Calculations on the etch step (*N)SiF3 + *Si-F → *N-*Si + SiF4(g), where the two that stay were already bonded before the step (SiF4 leaving, with a neighbour's F; once the site has reacted with 2 HF) on Si₃N₄(0001) (beta phase) with surface concentrations of 6.0 × 10¹⁴ F/cm² and 6.0 × 10¹⁴ NH/cm² (1.50 nm² supercell) with ωB97M-V//r²SCAN+rVV10 (remark: not checked against measurements; the product is barely a minimum) yield a reaction energy (to the adsorbed products, before desorption) of 2.77 eV. With r²SCAN with HSE06 band edges, we obtain for vanadium (V, which isn't a vacancy) on Be's site in wurtzite BeO (space group P63mc) (with the pure elements as reservoirs) (remark: not checked against measurements) a formation energy with Fermi level in mid gap of 4.14 eV and a most stable charge with Fermi level in mid gap of 1 e. Calculations on an ordered monolayer of the alkyne C6H10 (R-C≡CH → RCC* + ½ H2, R = butyl) on clean tungsten (110) surface (molecular coverage 4.04 nm⁻², 2 per periodic cell) with rev-vdW-DF2 (remark: this kind of calculation missed its lab check) yield a monolayer thickness (from the uncoated surface's top atom to the molecules', not counting H) of 5.8 Å. Calculations on La,F-codoped polar orthorhombic ZrO₂ (Pca2₁) with La on 6.25% of cation sites and F on 3.12% of anion sites (σ = 0, single SQS configuration, Zr₃₀La₂O₆₂F₂) with DFT-LDA yield a mean static permittivity (at fixed strain) of 25.4, a static permittivity along the long axis a (at fixed strain) of 21.3, a static permittivity along b (at fixed strain) of 27.2 and a static permittivity along the polar axis c (at fixed strain) of 27.6. Calculations on the gas-phase abstraction reaction of H atoms with MoCl₄ to give MoCl₃ and HCl with ωB97M-V//ωB97X-D3(BJ) (remark: this method missed its lab check on activation energies) yield an activation enthalpy at 298 K (from separated reactants, quartet path) of -9.3 kJ/mol. With rev-vdW-DF2, we obtain for Mo on Hf's site in free-standing monolayer 1T-HfSe2 (remark: depends on the cell's size; not checked against measurements) a formation energy when neutral (from bcc Mo and hcp Hf) of 3.52 eV. Calculations on an O atom (bonded to 2 In and 1 Ga; 2.77 Å from the defect) at interstitial H (charge -1; as H on metal; nearest metals Ga at 1.8 Å, In at 1.8 Å, Zn at 2.5 Å, In at 2.8 Å and Ga at 2.8 Å) in amorphous In-Ga-Zn oxide (In:Ga:Zn = 4:2:3) with r2SCAN meta-GGA (remark: such values missed their lab check; a learned potential made the glass; usually not the lowest form at this charge) yield a quadrupole coupling C_Q of ¹⁷O of 6.35 MHz and a field-gradient asymmetry η of 0.41. With r2SCAN meta-GGA, we obtain for Ta on Ge's site in diamond-cubic Ge (space group Fd-3m) (in its lowest form at each charge) a transition level above valence band (0/-1) of 0.13 eV, a pressure coefficient of the transition level's height above the valence band (0/-1) of 2 meV/GPa and a pressure coefficient of the transition level's depth below the conduction band (0/-1) of 44 meV/GPa. Calculations on the I1 stacking fault on (0001) in AlN (space group P63mc) (under 3% compressive strain along the plane's normal, counting the work against that constant stress) with r2SCAN meta-GGA (remark: not checked against measurements) yield a fault energy of 158 mJ/m². Calculations on the isolated neutral Ga–Pd diatomic system (pair energy minus the sum of the isolated-atom energies, lowest state found) with scalar-relativistic Hartree-Fock (remark: not checked against measurements) yield an interaction energy (0.3 Å apart) of 8919.0 eV, an interaction energy (0.35 Å apart) of 5967.0 eV, an interaction energy (0.4 Å apart) of 4152.0 eV, an interaction energy (0.45 Å apart) of 3003.0 eV, an interaction energy (0.5 Å apart) of 2153.6 eV and an interaction energy (0.6 Å apart) of 1131.2 eV. Calculations on Y-doped rutile TiO₂ with 2 Y replacing Ti and 1 O vacancy per 8 formula units (MoO₂-clamped (110) epitaxial film, most stable arrangement identified, space group C2, ideal rutile axis convention with a ≤ b) with DFT (PBEsol) (remark: not checked against measurements; the rutile cell is partly reconstructed; functionals give different space groups; for one orientation of the dopants) yield a lattice constant a of 5.160 Å, a lattice constant b of 5.160 Å, a lattice constant c of 2.779 Å, a volume per formula unit of 36.15 Å³ and a largest deviation of a cell angle from 90° of 12.2 degrees. Calculations on a Si DB with three Si nearest neighbours near the interface of Si(001)/SiO₂/HfO₂ (0.6 Å into the Si from interface 4, the lower (001) face of Si against SiO2, total charge 0, reaction: Si• + H2 → Si-H + H) with HISS (remark: one path at one site in one model; the released atom ends up bonded, not free; an end point may not be fully relaxed; the path dips below its end; the same calculation in HSE06 missed its lab check) yield an energy of the final state relative to the neutral dangling bond alone and H2 in the gas of 0.68 eV. With optB88-vdW//PBE0-D3(BJ), we obtain for the gas-phase reaction SiH2Cl2 → SiH2Cl + Cl (remark: not checked against measurements) a reaction enthalpy at 298 K of 442.5 kJ/mol. With PBE0-D3(BJ)//ωB97X-D3(BJ), we obtain for gaseous RhCp(NH3)⁻ (doublet, rearranged, anion of: ammine(cyclopentadienyl)rhodium) (remark: the ion is at best metastable) an electronic energy of the quartet relative to the doublet of 0.24 eV. With PBEsol ΔSCF on r²SCAN+rVV10 geometries, we obtain for a C atom (in C5H5Mg; bonded to H, 2 C and Mg; one of 5 alike) of the adsorbed product of the step O-H* + MgCp2 → O-Mg(C5H5)* + CpH on α-cristobalite SiO₂(101) surface with 4.9 single silanol groups per nm² (coverage = 0.61/nm2) (remark: its lab check passed, but had no case like this; the product may have lower forms) a core-level C 1s binding energy (from the vacuum level of the adsorbate-free surface, calibrated to one measured line) of 289.68 eV. Calculations on Znᵢ in hafnon (HfSiO₄) with HSE06 hybrid DFT (remark: a lower state may be missing; the host's gap may be too narrow; this method missed its lab check) yield a transition level above valence band (+2/0) of 5.16 eV, a transition level below conduction band (+2/0) of 2.06 eV, a transition level above valence band (0/-2) of 6.05 eV and a transition level below conduction band (0/-2) of 1.16 eV. Calculations on Al on Y's site in cubic Y2O3 (space group Ia-3) (in its lowest form at each charge) with r2SCAN meta-GGA (remark: not checked against measurements) yield a lowest principal value of the elastic dipole (positive if it expands the crystal) (charge 0) of -13.9 eV, a middle principal value of the elastic dipole (positive if it expands the crystal) (charge 0) of -13.7 eV and a highest principal value of the elastic dipole (positive if it expands the crystal) (charge 0) of -9.1 eV. Calculations on a single Cu adatom at a close-packed step on Cu(100) with Mn in every other edge site with transition-state theory on r²SCAN+rVV10 with PBEsol's prefactor (remark: this method missed its lab check on barriers; the added element's arrangement is assumed) yield a rate per path of descending the step by a hop (25 °C) of 0.049 s⁻¹, a rate per path of descending the step by a hop (100 °C) of 31 s⁻¹, a rate per path of descending the step by a hop (250 °C) of 48000 s⁻¹ and a rate per path of descending the step by a hop (400 °C) of 2.8e+06 s⁻¹. Calculations on breakdown of CHNH₂ already adsorbed on cobalt (0001) into NH₂* and CH* with RPBE//rev-vdW-DF2 (remark: not checked against measurements) yield a reaction energy (each species adsorbed separately) of -0.48 eV. Calculations on Hᵢ in Ag (space group Fm3̄m, No. 225) (alternative low-energy site, H coordinated by 4 Ag, 1.78 Å from the nearest ideal Ag position) with r2SCAN meta-GGA (remark: rough, from a coarse k-mesh) yield a relaxation volume of 2.7 Å³. Calculations on substitutional defect Ti_Se in an unsupported 1T-PtSe₂ sheet one monolayer thick with HSE06 hybrid DFT (remark: depends on the cell's size; the same atoms are lower as another defect; a hybrid suits the metal reservoir poorly; a lower bound, as the guest's own compounds aren't counted; not checked against measurements) yield a formation energy when neutral (Pt-rich, with Ti from hcp Ti) of -0.14 eV and a formation energy when neutral (Se-rich, with Ti from hcp Ti) of 0.63 eV. Calculations on single Bi adatom on a free-standing h-BN monolayer containing a divacancy with RPBE on r²SCAN+rVV10 geometries (remark: not checked against measurements; leaving the opening costs more) yield a barrier to pass through the sheet from where it lands of 2.71 eV. With rev-vdW-DF2, we obtain for scission of surface-bound COH into surface-bound OH and a carbon adatom on the Al termination of Al₃Ti(110) a C-O distance in the transition state (breaking bond) of 1.87 Å, a magnitude of the transition state's imaginary frequency (rigid slab) of 348 cm-1, a net Bader charge on the adsorbate in the transition state of -2.49 e and a zero-point correction to the forward barrier of -0.03 eV. Calculations on an interstitial O2 molecule in amorphous InGaZnO4 of low density (5.53 g/cm³) (at a site beside a void where it rests at charge 0 as a triplet O2 molecule, with O bonded to no metal, and O bonded to Zn at 2.28 Å) with r2SCAN meta-GGA (remark: a learned potential made the glass; not checked against measurements, and a related check on crystals missed; one site in one model) yield an effective correlation energy U of 0.39 eV. Calculations on the transition state of the gas-phase silylation Ti(N(CH3)2)3Cp + SiH4 → Ti(N(CH3)2)2(SiH3)Cp + HN(CH3)2 (singlet path) with ωB97X-D3(BJ) yield a H-N distance (forming bond) of 1.20 Å and a H-N Mayer bond order (forming bond) of 0.47. Calculations on the reaction acac* + N2H4* → Hacac* + NH2NH* on Mo(110) (Hacac: acetylacetone (enol), acac: acetylacetonate) with optB88-vdW//rev-vdW-DF2 (remark: the same calculation in rev-vdW-DF2 missed its lab check; a lower minimum lies just before the saddle) yield an activation barrier from the separately adsorbed reactants of 0.78 eV. With r²SCAN ΔSCF, we obtain for a Zn atom (neighbours O at 1.92, 1.98, 2.01 and 2.03 Å; nearest metal Ga at 3.00 Å; 2.03 Å from the defect) at an O vacancy (charge +2; the missing O was bonded to 2 In and 1 Zn; nearest metals Zn at 2.0 Å, In at 2.3 Å, In at 2.6 Å, Ga at 3.2 Å and Zn at 3.3 Å) in amorphous multicomponent oxide with In, Ga and Zn cations in a mole ratio of 3:1:2 (remark: not checked against measurements; a learned potential made the glass; without the cell's charged background, about 0.2 eV higher per unit of positive charge) a core-level Zn 2p binding-energy shift (relative to its element's mean in the defect-free film) of 0.54 eV. With r2SCAN meta-GGA, we obtain for an O atom (bonded to 2 In and 1 Ga; to 1 In, 1 Ga and 1 Zn without the defect; 1.53 Å from the defect) at interstitial H (charge -1; as a hydroxyl; nearest metals Zn at 2.4 Å, Ga at 2.5 Å, In at 2.7 Å, In at 2.7 Å and In at 2.7 Å) in amorphous multicomponent oxide with In, Ga and Zn cations in a mole ratio of 2:1:3 (remark: such values missed their lab check; a learned potential made the glass; metals trap two of the electrons, and in HSE06 such forms are almost never as stable as charge +1; includes a lasting rearrangement of the glass) a quadrupole coupling C_Q of ¹⁷O of 3.85 MHz and a field-gradient asymmetry η of 0.78. Calculations on the isolated neutral Li–As diatomic system (lowest-energy spin-unrestricted solution found) with scalar-relativistic r²SCAN yield a net number of unpaired spins (1.4 Å apart) of 0.00, a net number of unpaired spins (1.5 Å apart) of 2, a net number of unpaired spins (1.6 Å apart) of 2, a net number of unpaired spins (1.8 Å apart) of 2 and a net number of unpaired spins (2 Å apart) of 2. With r²SCAN+rVV10, we obtain for a 3-atom Ir cluster on bare β-Mo2N(001) (lowest form found, unreacted with the surface) (remark: this method missed its lab check; rests on an intact structure that is metastable against reacting with the surface; the slab's magnetism may be an artefact) a binding energy per atom against isolated adatoms (positive if bound) of 0.01 eV, an energy to detach one atom as an isolated adatom of 0.74 eV, an energy per atom relative to the bulk metal of 1.15 eV and a binding energy per atom against free atoms (positive if bound) of 6.43 eV. Calculations on thermal ALD of IrSi on Si-terminated IrSi(011) (axes b < a < c) from Ir(acac)3, then Si2H6 (doses: 10 Pa for 2 s then 100 Pa for 10 s, with 5 s purges, acac: acetylacetonate) with a mean-field microkinetic model on rev-vdW-DF2 (worse than guessing on published processes) (remark: this model missed its lab check; growth from the precursor alone may be false; the model has no sink for the precursor's carbon, so any that stays limits growth; unlimited, CVD-like growth from an endless supply of gas, off the film's composition, with solid SiO2 favoured) yield a net Ir growth per cycle (400 °C) of 60 atoms/nm² and a net Si growth per cycle (400 °C) of 100 atoms/nm². Calculations on Pᵢ in cubic SrTiO₃ (space group Pm3̄m, No. 221) with r²SCAN with HSE06 band edges (remark: a lower state may be missing; a charge may not be stable; an unsure finite-size correction; the host's gap is unsure) yield a transition level above valence band (+5/+3) of 2.56 eV and a transition level below conduction band (+5/+3) of 0.77 eV.